Computed values

formula	symmetry	theory	remark	result
Hg(HF2)F·H2O	P21/m, monoclinic	r²SCAN+rVV10	-	energy above the convex hull of competing phases 37 meV per atom
Ca2FeCrO5	Pmc21, orthorhombic	r²SCAN+U	-	energy above the convex hull of competing phases 35 meV per atom
PdCu6Au6Zn3	P4/mmm, tetragonal	r²SCAN	with spin-orbit coupling	energy above the convex hull of competing phases 41 meV per atom
Cs2C2O4	Pbam	r²SCAN+rVV10	-	energy above the convex hull of competing phases 32 meV per atom
InZr2N2	P4/nmm, tetragonal	r²SCAN	-	energy above the convex hull of competing phases 116 meV per atom; density of states at the Fermi level 0.26 per eV per atom
Re2Si3	I4/mmm, tetragonal	r²SCAN	-	energy above the convex hull of competing phases 73 meV per atom; density of states at the Fermi level 0.16 per eV per atom
Ba6Mo5O20(AsO4)	P-1, triclinic	r²SCAN	-	energy above the convex hull of competing phases 35 meV per atom
ZnMo2O4	C2/c	r²SCAN+U	-	energy above the convex hull of competing phases 89 meV per atom
K3Pd8Hg	Cm, monoclinic	r²SCAN	with spin-orbit coupling	energy above the convex hull of competing phases 51 meV per atom
PtCu2Be8Zn	R3m, rhombohedral	r²SCAN	-	energy above the convex hull of competing phases 36 meV per atom; density of states at the Fermi level 0.14 per eV per atom
ordered WTe1.5Se0.5	P3m1, trigonal	r²SCAN+rVV10	with spin-orbit coupling	energy above the convex hull of competing phases 57 meV per atom
CdF2·H2O	P21	r²SCAN+rVV10	-	energy above the convex hull of competing phases 34 meV per atom